{"formula": "HgPb3Se4", "sg": "P-43m", "xc": "r2SCAN", "remark": "doubtful: the cell and its end members may not have kept one structure", "mixing energy relative to HgSe and PbSe in the F4̄3m structure [meV atom⁻¹]": 31.91}